1. bare NiSi(010), in the setting Pnma, whose b is the shortest axis, surface Si atom (bonded to 4 Ni and Si, and to Si of the adsorbate; 0.1 Å above the adsorbate-free surface's top heavy atom) beside intact adsorbed SiH3Cl, coverage 0.89 per nm²: r2SCAN+rVV10 (remark: the thin slab distorts; the surface is metastable, as it has a lower form; partly dissociated, with a bond stretched by over 18%; at best metastable, as a reacted form is lower) shortest bond length Si-Ni 2.27 Å, longest bond length Si-Ni 2.42 Å, bond length Si-Si 2.49 Å, bond length Si-Si (to the adsorbate) 2.34 Å